First-principles data

We ran scalar-relativistic r2SCAN on the Pd + Cs system (two neutral atoms in free space) (lowest electronic state found, the interaction energy over the bare nuclei's repulsion) (remark: not checked against measurements) and found that its screening function χ at an internuclear separation of 0.35 Å is 0.0889, its screening function χ at an internuclear separation of 0.4 Å is 0.0706, its screening function χ at an internuclear separation of 0.45 Å is 0.0575, its screening function χ at an internuclear separation of 0.5 Å is 0.0474, its screening function χ at an internuclear separation of 0.6 Å is 0.0321 and its screening function χ at an internuclear separation of 0.7 Å is 0.0217.